DFT results

With r²SCAN, we obtain for Ag₅CsTe₃ (space group P4₂/mnm) a unit-cell parameter a of 14.792 Å and a c of 4.601 Å. As measured, it has a = 14.67, c = 4.6 Å.

Calculations on euclase (BeAlSiO₅H) with HSE06 yield a calculated E_g of 7.53 eV.

With HSE06, we obtain for hexagonal Laves phase Mg₂Ca a unit-cell parameter a of 6.210 Å and a c of 10.277 Å. In the lab, Mg2Ca (P63/mmc) shows a = 6.225, c = 10.18 Å (hexagonal, X-ray diffraction).

Calculations on SmNaP₂S₆ (space group P2₁/c) with PBE yield a ΔE_f of -0.93 eV per atom.